Computed values

compound	case	functional	remark	average length of the stretching bonds [Å]
amorphous HfO2 with 6.7 F per nm²	band of the Hf-F stretch of F bonded to two Hf (mixed with the skeletal bend at Hf bonded to four F and three O; 2 modes per cell), 1.2 nm² cell	rev-vdW-DF2	one small patch, and a learned potential made the glass	2.076